Computed values

## tellurium (P3121, no. 152), +1% uniaxial strain along [0001], other dimensions held
PBEsol+D3 results
remark: doubtful: it relaxed to a cell whose proportions differ from the given one's by over 8%
energy relative to the unstrained cell: 0.816 meV/atom
uniaxial stress, positive in tension: 0.955 GPa

## L10 NbIr, +1.6% biaxial strain in the (110) plane, other dimensions held
PET-OMAD-S (machine-learned potential) results
energy relative to the unstrained cell: 13.62 meV/atom
mean in-plane stress, positive in tension: 8.401 GPa